Simulation summary

r²SCAN predicts that TbCoGa (Pnma, No. 62) has a gallium 4p occupation number per atom of 2.3 and a band center ε_4p − E_F of occupied Ga states of -2.53 eV.